Compound & Case & Functional & Remark & Result \\
\hline
reaction of the OH⁻ ion with Ge(SiH$_3$)$_2$(OH)-H (a cluster model of SiGe) in water that breaks the Ge-H bond & 3 further explicit waters, etchant at 1 mol/L, an alternative to the lowest path found, associative path & LC-ωPBE-D3(BJ)/SMD//B3LYP-D4 & this method missed its lab check; ωB97M-V's barriers for Ge and SiGe are far above those from measured etch rates & Gibbs energy barrier at 25 °C (largest rise from the reactants or any minimum reached first) 109.8 kJ/mol \\
tetragonal (P42/nmc) HfO2 with Si on 6.25% of the cation sites & clamped to the polar phase's (111) plane at -1% biaxial strain, in its own lowest orientation, one quasi-random Hf30Si2O64 cell & HSE06 on r2SCAN+rVV10 geometries & the same calculation in r2SCAN+rVV10 missed its lab check; the tetragonal cell is distorted, and is tetragonal only on average & energy relative to the polar Pca21 film -37.6 meV per formula unit \\
reaction RuCp2* → Ru(cyclo[CCHCHCHCH])(Cp)* + H* on Ru(0001) precovered with 1.3 (Cp) per nm² & 1.59 nm² cell & harmonic transition-state theory on RPBE//rev-vdW-DF2 & may be too fast, as any rise to the separated fragments isn't counted; the reactant is unbound in this method, so this means little & log10 of the forward rate constant in s⁻¹ (200 °C) 6.5; log10 of the forward rate constant in s⁻¹ (300 °C) 7.6; log10 of the forward rate constant in s⁻¹ (400 °C) 8.4 \\
initially bare Al(111), after adsorbing 10.9 Br per nm² & 0.83 nm² cell & RPBE//r2SCAN+rVV10 & a rebuilt layer, which a real surface needn't reach; r2SCAN+rVV10 missed its lab check on level shifts & work function 5.40 eV; change in work function from the unmodified surface 1.38 eV \\